Calculated properties

Task: estimate the PBEsol result for a (010) slab of Bi3SbTe2 in C2/c (7.0 Å film).
Answer: WF 4.30 eV

Q: What does TASK give for a (10-10) slab of ScIrGa in P-62m (12.1 Å film)?
A: The WF is 2.94 eV.

Q: What does HSE06 give for the (10-10) surface of YCuPb in P63mc (11.8 Å film)?
A: The WF is 4.36 eV.

Q: What does BEEF-vdW give for a film, in (001) orientation, of TiPtAu (about 8 Å thick (on the ordered crystal's own axes))?
A: The WF is 5.17 eV.

Task: estimate the r2SCAN+D3(BJ)-ATM result for the (110) surface of HfZr2Ag in P4/mmm (6.7 Å film).
Answer: WF 3.87 eV

Q: What does PBEsol give for a (001) slab of TiNb in P4/nmm (6.4 Å film)?
A: The WF is 3.37 eV.

Task: estimate the vdW-DF2 result for a (100) slab of Sr2MgIn2 in P4/mbm (15.8 Å film).
Answer: WF 3.01 eV

Q: What does HSE06 give for a (11-20) slab of HfZrCN in P3m1 (8.0 Å film)?
A: The WF is 3.39 eV.

Task: estimate the LDA result for a (001) slab of Rb2HgGeSe4 in I-42m (13.8 Å film).
Answer: WF 5.33 eV

Q: What does PBEsol give for a film, in (001) orientation, of Cu2Al (about 11 Å thick, with In for the outermost Al)?
A: The WF is 4.26 eV.

Q: What does r²SCAN give for a film, in (0001) orientation, of Mn2Ga2Si (about 10 Å thick (on the ordered crystal's own axes), with Pb for the outermost Ga) (remark: doubtful)?
A: The WF is 3.70 eV.

Q: What does LDA give for the (010) surface of CaAuInGa in Cmc21 (10.5 Å film)?
A: The WF is 3.01 eV.

Task: estimate the PBEsol result for a (110) slab of NbRh4Al5 in P4/mmm (6.3 Å film).
Answer: WF 4.67 eV

Task: estimate the r2SCAN+SOC result for a (101) slab of ordered Ba0.8Sr0.2Zn in P4/mmm (11.6 Å film).
Answer: WF 2.81 eV

Task: estimate the HSE06 result for a (010) slab of BaSr2FeO5 in Immm (8.8 Å film) (remark: doubtful).
Answer: WF 3.52 eV

Q: What does HSE03 give for a 2D sheet of GdTe3 in Cmcm (2 layers) (remark: doubtful: this k-mesh is coarse for a metal)?
A: The WF is 5.05 eV.

Q: What does r²SCAN give for the (010) surface of CoCrP2 in P21/m (7.7 Å film) (remark: doubtful)?
A: The WF is 4.81 eV.

Task: estimate the N12 result for the (001) surface of PdGa in P213 (14.6 Å film).
Answer: WF 4.13 eV

Task: estimate the WC result for a (110) slab of MnAu2Ga in Fm-3m (8.9 Å film).
Answer: WF 4.73 eV

Task: estimate the HSE06 result for a (11-20) slab of CoNi2Zn in R-3m (5.0 Å film) (remark: doubtful: the run may have ended in a false, metastable or unconverged electronic or spin state).
Answer: WF 4.16 eV

Q: What does PBEsol give for the (010) surface of HfW2RuO8 in Cmm2 (3.4 Å film)?
A: The WF is 6.51 eV.

Q: What does PBEsol give for a (001) film of La3Ni3Ge2 (about 8 Å thick (on the ordered crystal's own axes), with Y for the outermost La)?
A: The WF is 4.16 eV.

Q: What does LDA give for a (010) slab of VMo2 in Cmcm (6.5 Å film)?
A: The WF is 4.92 eV.

Q: What does HSE06 give for a (10-10) slab of RuCu2Al6 in P-3m1 (10.5 Å film) (remark: doubtful)?
A: The WF is 4.41 eV.

Task: estimate the HSE06 result for the (11-20) surface of V2CGe in R3m (7.4 Å film) (remark: doubtful).
Answer: WF 4.00 eV

Q: What does HSE06 give for a (010) slab of Y3CoTe in P21/m (9.7 Å film)?
A: The WF is 3.02 eV.

Task: estimate the PBEsol result for a (101) slab of NdFe2Si2 in I4/mmm (7.3 Å film).
Answer: WF 4.64 eV

Task: estimate the HISS result for a film, in (100) orientation, of FePd2Cu (about 8 Å thick ({110} on the underlying tetragonal axes), with Zn for the outermost Cu).
Answer: WF 4.35 eV

Q: What does rev-vdW-DF2 give for a (110) slab of PtPS in P213 (8.2 Å film)?
A: The WF is 5.42 eV.

Q: What does PBEsol give for a (10-10) slab of CoPt in P-3m1 (4.6 Å film) (remark: doubtful: the cells may differ in a second way, such as a distortion that only some of them made, so their differences needn't come from the stated change)?
A: The WF is 5.46 eV.

Q: What does HSEsol give for the (11-20) surface of PdNiCu2 in R-3m (3.9 Å film) (remark: doubtful)?
A: The WF is 4.54 eV.

Task: estimate the PBEsol result for a (101) slab of TiMo2Ga2 in P4/mbm (9.1 Å film) (remark: doubtful: the cells may differ in a second way, such as a distortion that only some of them made, so their differences needn't come from the stated change).
Answer: WF 4.01 eV